DFT results

monoclinic HfO2, tin-tin pair (Sn_Hf–Sn_Hf), charge 0, atom: Sn with 7 O at 2.04 to 2.43 Å, part of the defect | DFT-r2SCAN | Sn Bader charge q (ground state) 2.56 e
bare Mo(110), Sn atom (bonded to 4 N, and to 2 Mo of the surface) of intact adsorbed Sn(NMe2)4, coverage 0.89 per nm² | r2SCAN on r2SCAN+rVV10 geometries (remark: at best metastable, as a reacted form is lower) | ground-state q_Bader(Sn) 1.44 e | Bader charge on Sn in the core-hole state, including the charge of the hole 1.47 e | ΔN_Bader of the adsorbate (core-hole state minus ground state, overestimates charge transfer) 0.90
an extra Sn atom in amorphous Ta50C25N25, relaxed from the largest voids, mean over sites | DFT-r2SCAN (remark: a learned potential made the glass) | Bader partial charge of tin at rest, not at the saddle point -0.24 e | volume of the Bader basin of Sn at its resting site 20.7 Å^3 | on-site magnetic moment of tin in its relaxed configuration 0.0 Bohr magnetons | distance from Sn to its nearest neighbor at rest 2.40 Å
GaN, tin-vacancy pair (Sn_Ga–V_Ga), charge -2, atom: Sn with 4 N at 1.96 to 2.13 Å, part of the defect | DFT-r2SCAN | Sn Bader charge q (ground state) 2.00 e